Calculated properties

formula; system; theory; remark; result
amorphous oxide of In and Ga in the atomic ratio 1:2; "O atom (bonded to 2 In and 1 Ga; to 2 In and 2 Ga without the defect; 2.48 Å from the defect) at an O vacancy holding two H (charge +2; as one H on metal and a hydroxyl; the missing O was bonded to 2 Ga; nearest metals Ga at 1.8 Å, Ga at 2.0 Å, Ga at 2.7 Å, In at 3.3 Å and In at 3.5 Å)"; HSE06 on r2SCAN geometries; "such values missed their lab check; a learned potential made the glass"; electric quadrupole coupling constant C_Q of the O-17 nucleus -3.61 MHz
amorphous oxide with a metal composition of In:Ga:Zn = 2:1:2; "O atom (bonded to 2 In and 2 Zn; to 1 In and 2 Zn without the defect; 3.49 Å from the defect) at an O vacancy holding one H (charge +1; as H on metal; the missing O was bonded to 1 Ga and 3 Zn; nearest metals Zn at 2.0 Å, Zn at 2.2 Å, Ga at 2.3 Å, Zn at 2.7 Å and Zn at 3.3 Å)"; LAK on r2SCAN geometries; "such values missed their lab check; a learned potential made the glass"; electric quadrupole coupling constant C_Q of the O-17 nucleus 1.96 MHz
amorphous oxide with a metal composition of In:Ga:Zn = 1:4:1; "O atom (bonded to 1 In and 2 Ga; 3.15 Å from the defect) at an O vacancy holding two H (charge +2; as one H on metal and a hydroxyl; the missing O was bonded to 2 Ga and 1 Zn; nearest metals Ga at 1.8 Å, Ga at 1.9 Å, Zn at 2.6 Å, Ga at 2.9 Å and Ga at 3.7 Å)"; HSE06 on r2SCAN geometries; "such values missed their lab check; a learned potential made the glass"; electric quadrupole coupling constant C_Q of the O-17 nucleus 4.26 MHz
In₂O₃ with an amorphous structure; "O atom (bonded to 3 In; 3.95 Å from the defect) at an O vacancy (charge +2; the missing O was bonded to 3 In; nearest metals In at 2.3 Å, In at 2.4 Å, In at 3.3 Å, In at 3.4 Å and In at 4.0 Å)"; HSE06 on r2SCAN geometries; "such values missed their lab check; a learned potential made the glass; includes a lasting rearrangement of the glass"; electric quadrupole coupling constant C_Q of the O-17 nucleus 5.82 MHz
amorphous In-Zn oxide (In:Zn = 2:1); "O atom (bonded to 4 In; 3.10 Å from the defect) at interstitial H (charge +1; as a hydroxyl; nearest metals In at 2.6 Å, In at 2.6 Å, In at 2.6 Å, In at 2.7 Å and Zn at 2.8 Å)"; r2SCAN; "such values missed their lab check; a learned potential made the glass; includes a lasting rearrangement of the glass"; "electric quadrupole coupling constant C_Q of the O-17 nucleus 2.25 MHz; EFG asymmetry parameter η 0.40"
amorphous In-Ga-Zn oxide (In:Ga:Zn = 2:3:1); O atom (bonded to 2 In, 1 Ga and 1 Zn at 1.88 to 2.51 Å), defect-free, quenched sample 4; HSE06 on r2SCAN geometries; "such values missed their lab check; a learned potential made the glass"; electric quadrupole coupling constant C_Q of the O-17 nucleus -4.83 MHz
amorphous In-Zn oxide (In:Zn = 1:2); O atom (bonded to 3 In and 2 Zn at 1.95 to 2.48 Å), defect-free, quenched sample 7; r2SCAN; "such values missed their lab check; a learned potential made the glass"; "electric quadrupole coupling constant C_Q of the O-17 nucleus 2.19 MHz; EFG asymmetry parameter η 0.61"
amorphous oxide with a metal composition of In:Ga:Zn = 4:1:1; O atom (bonded to 3 In at 2.05 to 2.14 Å), defect-free, quenched sample 7; r2SCAN; "such values missed their lab check; a learned potential made the glass; the sign means little, as η is near 1"; "electric quadrupole coupling constant C_Q of the O-17 nucleus 4.66 MHz; EFG asymmetry parameter η 0.94"
Ga₂O₃ with an amorphous structure; "O atom (bonded to 3 Ga; 2.60 Å from the defect) at an O vacancy holding two H (charge 0; as two H on metals; the missing O was bonded to 3 Ga; nearest metals Ga at 1.9 Å, Ga at 2.2 Å, Ga at 2.6 Å, Ga at 2.7 Å and Ga at 2.9 Å)"; r2SCAN; "such values missed their lab check; a learned potential made the glass"; "electric quadrupole coupling constant C_Q of the O-17 nucleus 5.98 MHz; EFG asymmetry parameter η 0.21"
non-crystalline InGaZnO₄ formed by cooling at 3 kelvin per picosecond; "O atom (bonded to 1 In and 3 Zn; 3.03 Å from the defect) at an O vacancy with one H 3.6 Å away (charge -1; as H on metal; the missing O was bonded to 2 In and 1 Zn; the metals nearest to the vacant site are Zn at 1.4 Å, Ga at 1.5 Å, In at 2.4 Å, Zn at 2.9 Å and Zn at 3.5 Å)"; HSE06 on r2SCAN geometries; "such values missed their lab check; a learned potential made the glass; metals trap two of the electrons, and in HSE06 such forms are almost never as stable as charge +1"; electric quadrupole coupling constant C_Q of the O-17 nucleus -2.71 MHz
amorphous oxide with a metal composition of In:Ga:Zn = 1:1:2; "O atom (bonded to 3 In and 1 Zn; 2.81 Å from the defect) at an O vacancy (charge +2; the missing O was bonded to 2 In and 2 Zn; nearest metals Zn at 2.3 Å, In at 2.3 Å, In at 2.4 Å, Zn at 2.9 Å and Zn at 3.2 Å)"; HSE06 on r2SCAN geometries; "such values missed their lab check; a learned potential made the glass; includes a lasting rearrangement of the glass"; electric quadrupole coupling constant C_Q of the O-17 nucleus 1.94 MHz
amorphous oxide of Ga and Zn in the atomic ratio 5:1; "O atom (bonded to 2 Ga and 1 Zn; 3.00 Å from the defect) at interstitial H (charge +1; as a hydroxyl; nearest metals Ga at 2.3 Å, Zn at 2.3 Å, Ga at 2.6 Å, Ga at 2.7 Å and Ga at 2.8 Å)"; HSE06 on r2SCAN geometries; "such values missed their lab check; a learned potential made the glass; includes a lasting rearrangement of the glass"; electric quadrupole coupling constant C_Q of the O-17 nucleus 5.66 MHz